{"compound": "C10H4N2S6", "space_group": "#2", "method": "r2SCAN+rVV10", "formation energy from the elements [eV atom⁻¹]": 0.28}
{"compound": "Ge4Nb3Y2", "space_group": "#62", "method": "r2SCAN", "Ge 4p electron count per atom (filled states)": 2.9, "E_F-referenced center of mass of the occupied Ge 4p partial DOS [eV]": -2.94}
{"compound": "RhIrPt2", "space_group": "P4mm", "method": "r2SCAN", "Rh 4d electron count per atom (filled states)": 8.1, "E_F-referenced center of mass of the occupied Rh 4d partial DOS [eV]": -3.29, "Ir 5d electron count per atom (filled states)": 7.8, "E_F-referenced center of mass of the occupied Ir 5d partial DOS [eV]": -3.84, "Pt 5d electron count per atom (filled states)": 8.9, "E_F-referenced center of mass of the occupied Pt 5d partial DOS [eV]": -3.67}
{"compound": "AuFe3N", "space_group": "#221", "method": "r2SCAN", "Fe 3d electron count per atom (filled states)": 6.6, "E_F-referenced center of mass of the occupied Fe 3d partial DOS [eV]": -2.98, "Au 5d electron count per atom (filled states)": 9.7, "E_F-referenced center of mass of the occupied Au 5d partial DOS [eV]": -5.29, "N 2p electron count per atom (filled states)": 4.4, "E_F-referenced center of mass of the occupied N 2p partial DOS [eV]": -6.54}
{"compound": "CuHf4Rh", "space_group": "#123", "method": "r2SCAN", "⟨q_Bader⟩(Hf) [e]": 0.79, "⟨q_Bader⟩(Rh) [e]": -1.67, "⟨q_Bader⟩(Cu) [e]": -1.17}
{"compound": "MnPd5Zn4", "space_group": "P4/mmm", "method": "r2SCAN", "maximum sphere-projected spin moment [Bohr magnetons]": 4.15}
{"compound": "AgCuIn2Se4", "space_group": "#121", "method": "HSE06+SOC", "smallest principal electron effective mass [m0]": 0.085, "maximum electron effective mass m*_e,max over all directions [m0]": 0.087, "electron effective mass for density of states calculations [m0]": 0.078, "300 K effective density of conduction-band states N_C [cm⁻³]": 5.5e+17, "effective hole mass [m0]": 0.74, "effective mass of holes m_h along the lowest-mass direction [m0]": 0.69}
{"compound": "MgO6Pr2Pt", "space_group": "#14", "method": "r2SCAN", "electron effective mass for density of states calculations [m0]": 3.2, "300 K effective density of conduction-band states N_C [cm⁻³]": 1.4e+20, "energy separation to the next conduction band [eV]": 0.00, "effective hole mass [m0]": 2.2, "valence band DOS mass [m0]": 3.6, "hole effective density of states (Nv) at 300 K [cm⁻³]": 1.7e+20}
{"compound": "C28H40Cl4N2Nb", "space_group": "#1", "method": "r2SCAN+rVV10", "net spin moment [μB per atom]": 0.01}
{"compound": "Co3Fe3Ni2", "space_group": "#71", "method": "r2SCAN", "density of electronic states at ε_F [per eV per atom]": 0.43}
{"compound": "InP5", "space_group": "#26", "method": "r2SCAN+rVV10", "theoretical minimum direct band gap [eV]": 0.91}
{"compound": "GeSeTe3Zr", "space_group": "#36", "method": "r2SCAN+rVV10", "absolute value of the nuclear quadrupole coupling constant of germanium [MHz]": 57.2, "frequency of the uppermost Ge NQR line [MHz]": 9.52, "electric field gradient (EFG) V_zz at selenium nuclei [×10²¹ V/m²]": -21.0, "asymmetry parameter η of the Se EFG tensor": 0.80}
{"compound": "BaBiCr2O8", "space_group": "#12", "method": "r2SCAN+U", "crystal density [g cm⁻³]": 4.51}
{"compound": "CoY3Zn", "space_group": "#2", "method": "r2SCAN", "Y 4d electron count per atom (filled states)": 2.2, "E_F-referenced center of mass of the occupied Y 4d partial DOS [eV]": -1.48, "Co 3d electron count per atom (filled states)": 7.9, "E_F-referenced center of mass of the occupied Co 3d partial DOS [eV]": -2.12, "Zn 3d electron count per atom (filled states)": 9.9, "E_F-referenced center of mass of the occupied Zn 3d partial DOS [eV]": -7.09}
{"compound": "AlO9P3", "space_group": "#9", "method": "r2SCAN", "shortest P–O distance [Å]": 1.48, "shortest Al–O distance [Å]": 1.86}
{"compound": "CaZn2F6", "space_group": "C2/m", "method": "r2SCAN", "electric field gradient (EFG) V_zz at calcium nuclei [×10²¹ V/m²]": 3.54, "asymmetry parameter η of the Ca EFG tensor": 0.33, "absolute value of the nuclear quadrupole coupling constant of calcium [MHz]": 3.49, "frequency of the uppermost Ca NQR line [MHz]": 0.739, "electric field gradient (EFG) V_zz at zinc nuclei [×10²¹ V/m²]": -2.31, "asymmetry parameter η of the Zn EFG tensor": 0.97}
{"compound": "Ce4O4S3", "space_group": "#55", "method": "r2SCAN", "bare conduction-electron plasma energy E_p [eV]": 0.43, "smallest principal Drude plasma energy ħω_p [eV]": 0.13, "lowest plasmon energy [eV]": 15.80, "solar absorptance α_s (opaque) [%]": 76, "T_lum (film thickness 10 nm) [%]": 59, "spectral width of the hyperbolic regime [eV]": 0.00}
{"compound": "BiCaHf", "space_group": "#129", "method": "r2SCAN+rVV10", "average volume of calcium atoms by Bader partitioning [Å^3]": 15.0, "average volume of hafnium atoms by Bader partitioning [Å^3]": 22.5, "average volume of bismuth atoms by Bader partitioning [Å^3]": 43.4}
{"compound": "In2Ir2Zn", "space_group": "#15", "method": "r2SCAN", "V/N [Å^3/atom]": 18.0}
{"compound": "MnNd2O6Zn", "space_group": "#12", "method": "r2SCAN+U shifted to the HSE06 gap", "refractive index n (λ → ∞)": 2.28, "electronic contribution to the dielectric constant": 5.20, "n(589 nm)": 2.37, "Δn (long-wavelength limit)": 0.056, "birefringence Δn at 589 nm": 0.060, "Abbe value": 18}
{"compound": "GeSnTe2", "space_group": "#62", "method": "r2SCAN+rVV10", "formation energy from the elements [eV atom⁻¹]": -0.07}
{"compound": "Cs2F6NaRu", "space_group": "#225", "method": "r2SCAN", "theoretical minimum direct band gap [eV]": 0.86}
{"compound": "Al4NiSi2Th", "space_group": "#123", "method": "r2SCAN", "unscreened plasma frequency [eV]": 4.57, "root mean square (RMS) electron velocity on the Fermi surface [×10⁵ m/s]": 5.49, "ρ_0λ product [×10⁻¹⁶ Ω m²]": 13.6, "minimum plasma frequency [eV]": 4.04, "largest principal plasma frequency [eV]": 5.49, "resistivity scaling figure of merit ρλ for the best axis [×10⁻¹⁶ Ω m²]": 9.47}
{"compound": "Ni2RhTa", "space_group": "#38", "method": "r2SCAN", "density of electronic states at ε_F [per eV per atom]": 0.31}